{"compound": "cubic SnTiO3", "space_group": "Pm-3m", "method": "PET-OMAD-S (machine-learned potential)", "atomic volume [Å3/atom]": 11.8}
{"compound": "Al3B3N4P2", "space_group": "No. 38", "method": "PBE+D3(BJ)", "atomic volume [Å3/atom]": 13.0}
{"compound": "tetragonal SrZrO3", "space_group": "I4/mcm", "method": "vdW-DF", "formation enthalpy [eV per atom]": -3.58, "measured": "SrZrO3 (Pnma): formation enthalpy -1767.3 kJ/mol (298 K)"}
{"compound": "SnSi3O8", "space_group": "P2/m", "system": "+5.4% shear strain between [010] and [100]", "method": "PBE+D3(BJ)", "calculated min. direct gap [eV]": 2.838}
{"compound": "ordered Sn0.0625Ge0.0625Si0.875", "space_group": "No. 111", "system": "+4.5% uniaxial strain parallel to [001]", "method": "HSE06@PBE", "calculated min. direct gap [eV]": 0.699}
{"compound": "hcp Ag", "space_group": "P63/mmc", "system": "-1.2% biaxial strain in the (10-10) plane", "method": "GGA-PBEsol", "density of electronic states g(E) within roughly 0.2 eV on either side of the Fermi level [states/eV per atom]": 0.285, "average electron speed at the Fermi level [10⁵ m/s]": 12.97, "energy relative to the unstrained structure [meV/atom]": 2.585, "average in-plane stress (tensile positive) [GPa]": -2.081}
{"compound": "ThCr2Si2-type BaRu2As2", "system": "-2.25% isotropic strain within the (001) plane", "method": "GGA-PBE", "atomic volume [Å3/atom]": 21.4}
{"compound": "ordered GaTe0.5Se0.5", "system": "two-dimensional crystal, ε_biax = -0.5% in plane", "method": "GGA-PBEsol", "remark": "doubtful", "ionisation energy [eV]": 5.29}
{"compound": "anatase-type SnO2", "space_group": "I41/amd", "method": "GGA-PBE", "static εr": 10.0, "measured": "SnO2 (P42/mnm): static permittivity 13 (298 K)"}
{"compound": "double perovskite Ba2ScNbO6", "method": "PBE0", "calculated energy band gap [eV]": 4.89}
{"compound": "Nb5C2N3", "space_group": "No. 12", "method": "GGA-PBEsol", "atomic volume [Å3/atom]": 10.7}
{"compound": "HfMoN2", "space_group": "No. 187", "method": "PET-OMAD-S (machine-learned potential)", "remark": "without LO-TO splitting", "highest optical phonon frequency at Γ [cm^-1]": 577}